Simulation summary

amorphous HfO2 with 6.7 OH per nm², reaction [C2H5O]* + Hf(OtBu)4 → OtBu* + [C2H5O]Hf(OtBu)3 (Hf(OtBu)4 = tetrakis(tert-butoxo)hafnium) at a full inhibitor layer of ethanol (bound by EtOH + OH* → C2H5O* + H2O; 5.9 per nm²), 1.19 nm² cell | optB88-vdW//r²SCAN+rVV10 (remark: not checked against measurements; crowded by its periodic images; from a constrained structure, not a true saddle; one patch of a glass that a learned potential made; the constraint may raise the top) | surface reaction barrier starting from the adsorbed state 2.96 eV
Ir(111)-(2×2) with 0.25 ML of O in fcc sites, F atom (in a molecule with no bond to the surface; bonded to Cl; F-Cl 1.66 Å) of intact adsorbed ClF3, surface coverage 0.98 nm⁻² | PBEsol ΔSCF on r²SCAN+rVV10 geometries (remark: not checked against measurements; partly dissociated, with a bond stretched by over 18%; at best metastable, as a reacted form is lower; a charge-transfer final state, so the main line may lie higher) | F 1s binding energy shift relative to F bonded to Cl in gas-phase ClF3 (1.71 Å from its heavy neighbor), with the adsorbate-free surface's work function added -2.79 eV
molybdenite (MoS2) (No. 194), palladium at the molybdenum position (Pd_Mo) | HSE06 (remark: this charge state isn't settled) | minimum Pd–S interatomic distance in charge state 0 2.31 Å | Pd off-site displacement, q = 0 0.53 Å | minimum Pd–S interatomic distance in charge state -1 2.30 Å | Pd off-site displacement, q = -1 0.57 Å | minimum Pd–S interatomic distance in charge state -3 2.30 Å | Pd off-site displacement, q = -3 0.59 Å
M-phase (P21/c) ZrO2 (010) film with 6 layers of metal ions and vacuum on both sides, bare slab subjected to a biaxial strain of +1.5% | PBEsol on r²SCAN+rVV10 geometries (remark: not checked against measurements) | surface energy γ (mean of both faces, relative to the equally strained crystal) 1.4 J/m2 | excess energy over the strain-free bulk monoclinic polymorph (P21/c) 417.9 meV per cation | energy of the bulk counterpart under the same strain above the strain-free bulk P21/c phase 12.8 meV per cation | magnitude of the vacuum potential step across the slab 0.00 eV
the gas-phase dissociation tBuOH → tBu + OH, parent molecule: tert-butanol | ωB97M-V//ωB97X-D3(BJ) (remark: not checked against measurements) | bond strength (BDE, 0 K) 4.03 eV
an adlayer of NH on Mo(111), 1.2 nm² cell | rev-vdW-DF2 (remark: the surface itself rearranges) | average formation energy per adsorbate with respect to NH3 and H2 gases, 9.2 adsorbates/nm² -0.84 eV | average formation energy per adsorbate with respect to NH3 and H2 gases, 11.6 adsorbates/nm² -0.75 eV | average formation energy per adsorbate with respect to NH3 and H2 gases, 12.5 adsorbates/nm² -0.65 eV | average formation energy per adsorbate with respect to NH3 and H2 gases, 17.5 adsorbates/nm² -0.26 eV | average formation energy per adsorbate with respect to NH3 and H2 gases, 19.1 adsorbates/nm² -0.14 eV
TiSi2 (Cmcm), jump of one host Si atom into a neighboring Si vacancy, 2.51 Å jump with fractional vector 0.5, 0, 0.5, from the 4c Si site whose nearest neighbor is Si at 2.51 Å to an equivalent one | PBEsol + a wind-force scattering model (remark: the same calculation in r2SCAN missed its lab check; the scattering model may not suit this case; its sign is often wrong in transition metals) | wind effective valence times resistivity, K, with the current parallel to the atomic jump (negative sign for a wind force along the electron flow) -121 uOhm cm
Cu (No. 225), C-N interstitial pair, 3.75 Å pair in a 108-site cell, first shells of 6 Cu for C and 6 Cu for N, 1 host atom common to both | r²SCAN (remark: not checked against measurements) | Eb (positive if bound) 0.141 eV
a-MoO3 surface (4.1 OH nm⁻²) representing the native oxide of molybdenum, reaction [C6H5N]H* + Hf(NMe2)4 → [C6H5N]Hf(NMe2)3* + HNMe2 (Hf(NMe2)4 = tetrakis(dimethylamido)hafnium) at a full inhibitor layer of aniline (bound by aniline + OH* → C6H6N* + H2O; 2.7 per nm²), less one molecule per cell,, in-plane cell area 1.46 nm², pressure of the gas 10 Pa | transition-state theory on HSE06-D3(BJ)//r²SCAN+rVV10 (remark: not checked against measurements; a higher saddle may lie on the way; a structure isn't fully relaxed; from a constrained structure, not a true saddle; its electronic state is in doubt; one patch of a glass that a learned potential made; with estimated vibrations) | log10 of the first-order rate constant for reaction of the adsorbed species, in s⁻¹, at 250 °C 2.2
CH3N(C)CH2CNC* on Ni(111) | rev-vdW-DF2 | shortest C-Ni distance (adsorbate C, surface Ni) 1.83 Å | shortest N-Ni distance (adsorbate N, surface Ni) 2.21 Å | maximum C–N bond distance in the adsorbate 1.46 Å | d_C–C of the adsorbed species 1.53 Å
aqueous conversion of [Y(OH)2(H2O)5]⁺ (capped octahedral, singlet) to [Y(OH)2(H2O)4]⁺ (octahedral, singlet), reaction balanced with liquid water | LC-ωPBE-D3(BJ)/SMD//B3LYP-D4 with no outer waters (remark: not checked against measurements) | standard-state Gibbs free energy change (25 °C) -2.8 kJ mol⁻¹
the gas-phase dissociative electron attachment e⁻ + ICl → I⁻ + Cl | CCSD(T)//ωB97X-D3(BJ) (remark: not checked against measurements) | 0 K thermochemical threshold energy -0.90 eV
BaBi3 (No. 221) | PBEsol + Boltzmann transport with electron-phonon scattering (remark: the same calculation in r2SCAN missed its lab check; without dispersion, so weakly bound layers or chains may lie too far apart; the lattice has imaginary phonons at 295 K in one or more functionals) | intrinsic (phonon-limited) resistivity ρ at 295 K 39.4 uOhm cm | phonon-limited electron mean free path at 295 K, calculated as ρλ divided by the phonon-limited resistivity 3.29 nm
gaseous Zn(vinyl)2, name: divinylzinc | binary-encounter-Bethe (BEB) theory on Hartree-Fock orbitals with an ωB97M-V threshold (remark: not checked against measurements) | maximum total ionisation cross section by electron impact 12.6 Å² | electron energy at which the ionization cross section peaks 74 eV
isolated Mn⁰–Ni⁰ atom pair, spin-polarized (unrestricted), lowest state found | scalar-relativistic PBE0 (remark: unlike r2SCAN's) | N↑ − N↓ at 0.5 Å separation 5 | N↑ − N↓ at 2 Å separation 7
AlN (wurtzite), La content 8.33% of all cation sites, adjacent basal planes filled in turn by La, Al44La4N48 supercell, cell shape and volume relaxed to zero stress | HSE06 (remark: this method missed its lab check) | theoretical band gap (counting any defect levels) 3.6 eV
amorphous In-Ga oxide (In:Ga = 1:1), O atom (bonded to 3 In and 1 Ga; 2.67 Å from the defect) at an O vacancy holding one H (charge +1; as H on metal; the missing O was bonded to 3 In and 1 Ga; nearest metals Ga at 1.9 Å, In at 2.2 Å, In at 2.5 Å, In at 2.8 Å and In at 3.2 Å) | LAK on r²SCAN geometries (remark: such values missed their lab check; a learned potential made the glass) | ¹⁷O quadrupolar coupling constant C_Q -1.40 MHz
gas-phase dissociative ionization e⁻ + Si(O)HMe → Si(O)H + CH3⁺ + 2 e⁻ | PBE0-D3(BJ)//ωB97X-D3(BJ) (remark: not checked against measurements) | 0 K thermochemical threshold energy 13.49 eV
amorphous indium zinc oxide with an atomic In:Zn ratio of 5:1, O atom (neighbours Zn at 1.98 Å (which has 5 O), Zn at 2.07 Å (4 O), Zn at 2.09 Å (5 O), In at 2.20 Å (5 O); 2.34 Å from the defect) with the most spin in its sphere at an O vacancy holding two H (charge +1; as two H on metals; the missing O was bonded to 3 In; nearest metals In at 2.1 Å, In at 2.1 Å, In at 2.2 Å, Zn at 3.3 Å and Zn at 3.4 Å) | r²SCAN (remark: a learned potential made the glass; the structure isn't a minimum in HSE06; this form is never the stable one in HSE06) | ¹⁷O a_iso -49.0 MHz | smallest-magnitude principal value of the ¹⁷O hyperfine tensor -9.0 MHz | ¹⁷O hyperfine principal value (intermediate in magnitude) -10.0 MHz | largest-magnitude ¹⁷O A-tensor principal component -129 MHz
H_i in a-In-Ga-Zn-O (In:Ga:Zn = 4:2:3), site average | HSE06 (relaxed in HSE06) (remark: a learned potential made the glass; not checked against measurements; some of its traps are shallow in r2SCAN, and may ionise in a larger cell) | energy of a hydroxyl with two nearby trapped electrons relative to the hydride in charge state -1 -0.46 eV
atomic F adsorbed on Rh(111) precovered with 6.0 N per nm², 1.01 nm² cell | r²SCAN+rVV10//rev-vdW-DF2 (remark: the same calculation in rev-vdW-DF2 missed its lab check on clean surfaces; the layer has a lower arrangement that the search missed; the slab's lower magnetic state isn't used) | surface binding energy of the adsorbate, Eb (negative if bound) -3.43 eV | ΔE_ads relative to the clean surface (positive = weaker adsorption) 0.32 eV
gas-phase reaction [Nb(NH2)5]2 → 2 Nb(NH2)5 | a collision-limit estimate on ωB97M-V//PBE0-D3(BJ) (remark: not checked against measurements) | upper limit of log10 k∞ (k∞ in s⁻¹) at 200 °C 8.3 | upper limit of log10 k∞ (k∞ in s⁻¹) at 300 °C 10.6 | upper limit of log10 k∞ (k∞ in s⁻¹) at 400 °C 12.2
gas-phase dissociative ionization e⁻ + Hf(NH2)3(NMe2) → Hf(NH2)3⁺ + NMe2 + 2 e⁻ | PBE0-D3(BJ)//ωB97X-D3(BJ) (remark: not checked against measurements) | 0 K thermochemical threshold energy 9.66 eV
otherwise H-covered Si(001) with a (2×1) reconstruction, reaction F* + H* → HF(g) (recombinative desorption) at the two atoms of one dimer (Ge-F and Ge-H), A = 2.36 nm² per surface cell | ωB97M-V//r²SCAN+rVV10 with a CCSD(T) cluster correction (remark: r2SCAN+rVV10 missed its lab check on barriers) | E_act 2.03 eV | reverse reaction barrier relative to the adsorbed product state 0.47 eV | overall barrier height, largest energy difference between any state and a later, higher one, counting desorption 2.03 eV